Na4Sn3S8 (C2/c): calculated and measured properties

Density
- calculated, DFT (r2SCAN): 3.19 g/cm³
- calculated, r2SCAN+rVV10: 3.26 g/cm³
- measured: 3.23 g/cm³ (monoclinic)